Computed values

LuFCl2 (space group C2/c) was studied in r²SCAN, where its average distance d<sub>avg</sub> from Lu to the 2 nearest atoms equals 2.126 Å.